Computed values

When a (001)-oriented slab of FeSb2 (around 8 angstroms thick, outermost iron swapped out for nickel) is calculated with rVV10, the E_vac − E_F is 4.6 eV.

When ordered CdTe0.75S0.25 in P-43m is calculated with PBE0@PBE, the theoretical E_g is 1.9 eV.

We ran PBEsol on the (010) surface of beta-ZrSi (9.9 Å thick) and found that its average nearest-neighbor distance is 2.639 Å, its height difference between the highest and lowest nuclei in the film is 7.406 Å and its separation of the closest pair of atoms is 2.602 Å.

When a neutral Mg vacancy in MgSiO3 in R3c (40-atom cell) is calculated with r2SCAN+D3(BJ)-ATM, the theoretical largest energy gap near the Fermi level is 6.104 eV and the theoretical electronic gap between occupied and empty levels is 0.024 eV. Measurements on undoped MgSiO3 (enstatite, Pbca) find a band gap of 8.8 eV (300 K, normal-incidence specular reflectance).

When MgAg in R-3m is calculated with PET-OMAD-S (machine-learned potential), the G_VRH is 23.18 GPa, the VRH Young's modulus is 61.90 GPa, the C11 is 106.8 GPa, the C12 is 46.67 GPa, the C13 is 28.43 GPa and the C33 is 144.5 GPa.

When Cs3Mg3Br5Cl4 in P-1 is calculated with SevenNet-0 (machine-learned potential), the volume per atom is 32 Å^3/atom.

We ran HSE06 on Sn3PtS7Se in R3m and found that its theoretical largest energy gap near the Fermi level is 1.638 eV and its theoretical electronic gap between occupied and empty levels is 1.638 eV.

When the (010) surface of AuSe in C2/m (5.6 Å film) is calculated with revPBE, the electronic DOS in a window of about ±0.2 eV centered on the Fermi energy is 0.490 states/eV per atom.

We ran optB88-vdW on the (010) surface of C54 TiGe2 in Fddd (10.7 Å thick) (remark: doubtful: it includes the strain energy of another functional's geometry) and found that its surface formation energy is 1.3 J/m².

We ran HSE06+D3(BJ) on a neutral vacancy on the Th sublattice (V_Th) in Th2N2Se in I4/mmm (25-atom supercell) (remark: doubtful: the moment doesn't fit the electron count, so bands are partly filled on this k-mesh) and found that its theoretical largest energy gap near the Fermi level is 0.952 eV, its theoretical electronic gap between occupied and empty levels is 0.000 eV, its total spin magnetic moment of the cell is 3.5 μ_B and its maximum site-projected spin moment is 0.583 μ_B.

When YGaAl2O6 in R3 is calculated with LDA (remark: doubtful: it includes the strain energy of another functional's geometry), the enthalpy of mixing ΔH_mix from the R32 end members GaAlO3 and YAlO3 is -21.45 meV per atom.

We ran TASK on SnSiGe2O8 in P-1 and found that its directional harmonic mean hole mass ⟨1/m_h*⟩⁻¹ is 1.413 m0.

We ran PBE+D3(BJ) on a substitutional Nb impurity at the Zr site (Nb_Zr) in ordered Hf0.5Zr0.5S2 in P-3m1 (1-in-9 replacement) and found that its maximum site-projected spin moment is 0.263 μ_B.

When Fe2Pd3Pt3 in Fmm2 is calculated with PBE, the formation enthalpy is -0.2 eV/atom.

When Ta2VC3 in Immm is calculated with r2SCAN, the volume per atom is 10 Å^3/atom.

When CdHgAsI in R3m is calculated with LDA, the lowest zone-centre optic mode frequency (negative when imaginary) is 24.36 cm⁻¹.